{"compound": "Zn2GaIn3O8", "space_group": "R-3m", "system": "under biaxial strain of +1.2% in the (0001) plane", "method": "DFT-PBEsol", "mean atomic volume [Å3/atom]": 12.2}
{"compound": "TiNb3Ru6Al2", "space_group": "P-3m1", "method": "DFT-r2SCAN", "mean atomic volume [Å3/atom]": 14.8}
{"compound": "MoCoSi", "space_group": "P-62m", "method": "MACE-MPA-0 (machine-learned potential)", "mean atomic volume [Å3/atom]": 12.4}
{"compound": "LiSbSe2", "space_group": "Cm", "system": "under biaxial strain of -1.5% in the (001) plane", "method": "PET-OMAD-S (machine-learned potential)", "mean atomic volume [Å3/atom]": 22.5}
{"compound": "LiLaCdP2", "space_group": "Pmmm", "system": "external pressure of 2.5 GPa", "method": "MACE-MPA-0 (machine-learned potential)", "mean atomic volume [Å3/atom]": 19.5}
{"compound": "Si5C", "space_group": "I-4m2", "system": "uniaxial strain ε = +1% along [001]", "method": "DFT-r2SCAN", "mean atomic volume [Å3/atom]": 16.6}
{"compound": "Ti3CN2", "space_group": "C2/m", "system": "under biaxial strain of -3% in the (001) plane", "method": "GFN1-xTB (tight binding)", "mean atomic volume [Å3/atom]": 9.1}
{"compound": "Sr2RuSnO6", "space_group": "I4/m", "method": "MACE-MPA-0 (machine-learned potential)", "mean atomic volume [Å3/atom]": 13.2}
{"compound": "NbMoN2Br2", "space_group": "P-6m2", "method": "DFT-PBEsol", "mean atomic volume [Å3/atom]": 15.4}
{"compound": "K2PdC2", "space_group": "P-3m1", "method": "DFT-PBEsol", "mean atomic volume [Å3/atom]": 23.5}
{"compound": "BaSr3V2O8", "space_group": "Cm", "method": "PBE+U", "mean atomic volume [Å3/atom]": 14.2}
{"compound": "chromium sulfur bromide (CrSBr)", "space_group": "Pmmn", "method": "vdW-DF-cx", "mean atomic volume [Å3/atom]": 21.4}
{"compound": "Mg3Zn2O5", "space_group": "R-3m", "system": "external pressure of 2 GPa", "method": "DFT-PBE", "mean atomic volume [Å3/atom]": 9.7}
{"compound": "HfZr2CN2", "space_group": "C2/c", "method": "PET-OMAD-S (machine-learned potential)", "mean atomic volume [Å3/atom]": 12.0}
{"compound": "ZnLiAl", "space_group": "P4mm", "method": "DFT-PBEsol", "mean atomic volume [Å3/atom]": 16.6}
{"compound": "Ga3N2Sb", "space_group": "I-4m2", "method": "PET-OMAD-S (machine-learned potential)", "mean atomic volume [Å3/atom]": 16.2}